Computed values

According to r2SCAN, B$_{8}$P$_{5}$Sb$_{3}$ in Pm has a theoretical lowest direct bandgap of 0.345 eV.
According to M08-SO, Mg2Zn2CdS5 in Cm has a theoretical bandgap of 4.9 eV.
According to sX-LDA, Cd$_{2}$HgZnSe$_{4}$ in I-4 has an energy relative to the composition-weighted average of Hg$_{3}$ZnSe$_{4}$ and Cd$_{3}$ZnSe$_{4}$ in their I-42m forms of 0.866 meV atom⁻¹.
At the r2SCAN level, PtCo$_{3}$Si$_{4}$ in R3 shows a stiffness matrix element C33 of 387.9 GPa, a stiffness matrix element C44 of 82.13 GPa, an isotropic Poisson ratio (VRH) of 0.334, a longitudinal sound velocity v$_{l}$ (polycrystalline) of 6.364 km/s, an aggregate shear-wave velocity V$_{S}$ of 3.179 km/s and a Debye temperature from elastic wave velocities of 470.6 K.
According to AFQMC, MgAl$_{2}$SiO$_{6}$ in R-3 has an atomisation energy per atom of 6.092 eV atom⁻¹.
At the PBEsol level, GaNbO4 in P2/c shows a conduction-band effective mass of 1.05 mₑ.
At the RPA@r2SCAN level, VCoSi in F-43m shows a ΔE$_{f}$ of -0.5 eV atom⁻¹.
According to HSE06, Ba$_{2}$TiS$_{2}$Te$_{2}$ in I4/mmm has a near-Fermi-level density of states (DOS, window half-width ≈ 0.2 eV) of 0.032 states/eV per atom.
According to SevenNet-0+D3(BJ) (machine-learned potential), TaNb$_{2}$S$_{6}$H$_{3}$ in Cm has a V/N of 16 Å³ per atom.
At the optB88-vdW level, Hf$_{2}$N$_{2}$AtBr in C2/c (remark: doubtful: it includes the strain energy of another functional's geometry) shows a ΔE$_{f}$ of -1.9 eV atom⁻¹.
According to r2SCAN, LuSc$_{2}$In$_{2}$N$_{5}$ in Imm2 has a theoretical density of 7.635 g cm⁻³, a mean nearest-neighbor separation of 2.278 angstrom, a unit-cell edge length a of 3.272 angstrom, a unit-cell parameter b of 4.630 angstrom, a lattice parameter c of 16.21 angstrom and a mean bond length between the Lu site and its 6 nearest neighbours of 2.331 angstrom.
According to r2SCAN, CsN$_{3}$ in R-3m (remark: doubtful) has a hole effective mass m$_{h}$* harmonically averaged over directions of 2.471 mₑ.
According to PET-OMAD-S (machine-learned potential), MgTiIrIn in F-43m has a longitudinal sound velocity v$_{l}$ (polycrystalline) of 4.443 km/s, an aggregate shear-wave velocity V$_{S}$ of 1.897 km/s and a Debye temperature from elastic wave velocities of 251.3 K.
At the SevenNet-0 (machine-learned potential) level, AcCuF$_{6}$ in C2/m shows a V/N of 13 Å³ per atom.
At the HISS level, Pd$_{7}$Ir in Fm-3m shows a near-Fermi-level density of states (DOS, window half-width ≈ 0.2 eV) of 0.935 states/eV per atom.
According to GAM, TiWPtAl3 in Amm2 has a ΔE$_{f}$ of -0.4 eV atom⁻¹.